First-principles data

* Br2F4IrK (C2/c): r2SCAN meta-GGA energy of formation -1.64 eV/atom
* FLuS (P6_3/mmc): GGA-PBE energy of formation -2.88 eV/atom
* RbCr2Cl5 (Cmmm): r2SCAN+U+rVV10 energy of formation -1.58 eV/atom
* Mo2O7Sr (Pccm): r2SCAN meta-GGA energy of formation -2.43 eV/atom
* B2O3 (P6_3/mcm), without spin polarization: r2SCAN+rVV10 energy of formation -2.52 eV/atom; vs expt.: B2O3 (phase not stated): formation enthalpy -1264 kJ/mol (298 K)
* AsSb (P2_13): r2SCAN+rVV10 energy of formation 0.04 eV/atom
* Cs2LiP7 (P1): r2SCAN meta-GGA energy of formation -0.47 eV/atom
* Fe15MoO24 (P-3m1): r2SCAN+U energy of formation -1.66 eV/atom
* C5Nb4Th (R-3m): r2SCAN meta-GGA energy of formation -0.54 eV/atom
* Fe6NRh2 (Cmmm): r2SCAN meta-GGA energy of formation -0.05 eV/atom
* BaFeGaO4 (P63): r2SCAN+U energy of formation -2.30 eV/atom
* ZrAl4C4 (R3m): r2SCAN meta-GGA energy of formation -0.31 eV/atom